## delta′-Ti2N, F at the N position, 1 in 10
DFT (r2SCAN) results
a-axis length: 4.145 Å
c: 8.815 Å
⟨d⟩ from the doped site to its 6 NNs: 2.156 Å
atomic volume change ΔΩ/Ω0: 0.362 %

## triclinic Bi2Sb4STe8 (P1), In at the Bi position (next to 2 S and 4 Te), 1 in 4
r2SCAN+D4 results
ΔE_sub: -0.40 eV